DFT results

formula & case & theory & remark & result \\
\hline
AlHCl adsorbed on θ-CuAl$_{2}$(101) (Al/Cu-terminated) & - & optB88-vdW//rev-vdW-DF2 & the same calculation in rev-vdW-DF2 missed its lab check & reaction energy for formation from Al(s) and HCl(g) -1.74 eV \\
Ir(cyclo[CCHCHCHCH])(cod) adsorbed on Ir(100) & cod: 1,5-cyclooctadiene & rev-vdW-DF2 & this method missed its lab check; an adsorbate's ring lies on the surface, and has nearly left its metal & formation energy relative to Ir(s), CH$_{4}$(g) and H$_{2}$(g) 9.53 eV \\
CH$_{3}$O on Cl-precovered Rh(211) (5.6 Cl/nm²) & cell cross-section 1.07 nm^2 & RPBE//rev-vdW-DF2 & the same calculation in rev-vdW-DF2 missed its lab check on clean surfaces & energy of formation from CH$_{4}$(g), H$_{2}$O(g) and H$_{2}$(g) 1.95 eV; ΔΔE_ads vs. clean surface (positive = weaker binding) 0.84 eV \\
CH2 adsorbed on Ru(0001) precovered with 2.9 CH2CHCH2 per nm² & 1.02 nm² cell & rev-vdW-DF2 & this method missed its lab check on clean surfaces & E$_{form}$ using CH$_{4}$ gas and H$_{2}$ gas as references 0.49 eV; ΔΔE_ads vs. clean surface (positive = weaker binding) 0.08 eV \\
CH$_{3}$N(CH)CH$_{2}$* on Pt(111) & - & rev-vdW-DF2 & this method missed its lab check & energy of formation from CH$_{4}$(g), NH$_{3}$(g) and H$_{2}$(g) 2.21 eV \\
Al(C$_{2}$H$_{5}$)$_{3}$Cl adsorbate on Al/Cu-terminated η2-CuAl(001) slab (axes b < c < a) & - & rev-vdW-DF2 & this method missed its lab check & E$_{f}$ (vs. Al(s), CH$_{4}$(g), HCl(g), H$_{2}$(g)) 1.30 eV \\
F interstitial in amorphous In-Zn-O (In:Zn = 1:2) & site where it relaxes to a fluoride ion in the -1 charge state, F coordinated to two In (2.21, 2.23 Å) and one Zn (2.33 Å), Fermi level at the CBM, referenced to ½F$_{2}$ & HISS & a learned potential made the glass; not checked against measurements; one site in one model & defect formation energy E^f[X^q] for q = -1 -3.68 eV \\
SiH$_{3}$SiH$_{2}$SiH$_{2}$ adsorbed on Si-terminated IrSi(011) (axes b < a < c) carrying 8.9 preadsorbed Cl per nm² & cell cross-section 1.57 nm^2 & optB88-vdW//rev-vdW-DF2 & the same calculation in rev-vdW-DF2 missed its lab check on clean surfaces & E$_{form}$ using SiH$_{4}$ gas and H$_{2}$ gas as references -0.84 eV \\
interstitial hydrogen near the interface between amorphous Al$_{2}$O$_{3}$ and the underlying amorphous Si$_{3}$N$_{4}$ & 4.6 Å inside a-Al$_{2}$O$_{3}$ from interface 1, coordinated by 1 O (q = +1) or 1 Al (q = -1), E$_{F}$ = E$_{V}$ of a-Si$_{3}$N$_{4}$, H$_{2}$ molecule reference & HISS & one site in one model; its depth differs with its charge; not checked against measurements & E^f (q = +1) -1.45 eV \\
Ni(CH2CHCH2)Cp adsorbed on Al-terminated Ni2Al3(10-11) & - & r2SCAN+rVV10//rev-vdW-DF2 & the same calculation in rev-vdW-DF2 missed its lab check & E$_{f}$ relative to CpNi(allyl)(g) -1.26 eV; formation energy relative to Ni(s), CH$_{4}$(g) and H$_{2}$(g) 9.64 eV \\
interstitial H near the interface of HfO$_{2}$/SiO$_{2}$ on Si(001) & 1.4 Å into the amorphous SiO2 from interface 1, the upper (001) face of Si against SiO2, bonded to 2 Si at charge +1, bonded to 1 Si at charge -1, Fermi level at the VBM of Si, against H2 molecules & HISS & one site in one model; its rebonding leaves an atom further out short of a bond; not checked against measurements & E^f (q = 0) 1.10 eV; E^f (q = -1) 2.24 eV \\
SiHCl$_{2}$ on the Si-terminated tetragonal MoSi$_{2}$(112) surface at an initial Cl coverage of 8.1 atoms/nm² & cell cross-section 1.24 nm^2 & rev-vdW-DF2 & this method missed its lab check on clean surfaces; the surface itself rearranges; the layer rearranges into a lower form than its reference; the layer has a lower arrangement that the search missed; may include a further rebuilding of the surface & energy of formation from HCl(g), SiH$_{4}$(g) and H$_{2}$(g) -0.92 eV \\
Cl on O's site in amorphous In-Ga-Zn oxide (In:Ga:Zn = 1:1:4) & at an O site originally bonded to Zn at 1.91 Å, Zn at 1.92 Å, In at 2.08 Å, Fermi level at the conduction band minimum, against ½Cl2 and ½O2 & DFT (r2SCAN) & a learned potential made the glass; not checked against measurements; one site in one model; includes a lasting rearrangement of the glass & defect formation energy E^f[X^q] for q = +1 0.25 eV \\
H_i near the SiO$_{2}$/4H-SiC(0001) and (000-1) interfaces (structure model 3) & 2.4 Å into the amorphous SiO2 from interface 2, the C face, (000-1), of 4H-SiC against SiO2, bonded to 1 O at charge +1, bonded to 1 O at charge -1, Fermi level at the VBM of 4H-SiC, against H2 molecules & hybrid DFT (HSE06) & one site in one model; its depth differs with its charge; not checked against measurements & E^f (q = +1) -0.93 eV \\
SiH$_{2}$Cl* on Co/Si-terminated CoSi(100) bearing 1.3 pre-adsorbed N,N′-diisopropylacetamidinate (iPr-amd) ligands per nm² & 1.56 nm² cell, iPr-amd: N,N'-diisopropylacetamidinate & RPBE//rev-vdW-DF2 & the same calculation in rev-vdW-DF2 missed its lab check on clean surfaces & energy of formation from SiH$_{4}$(g), HCl(g) and H$_{2}$(g) -1.33 eV \\
interstitial hydrogen near the interface between amorphous La$_{2}$O$_{3}$ and the underlying amorphous SiO$_{2}$ & site in a-La$_{2}$O$_{3}$ at 4.0 Å from interface no. 1, bound to 1 O in the +2 state and to 2 La in the -1 state, Fermi energy at the a-La$_{2}$O$_{3}$ valence band edge, vs. H$_{2}$ molecules & HISS & one site in one model; not converged with the cell's size; its depth differs with its charge; not checked against measurements & E^f (q = +2) -5.04 eV \\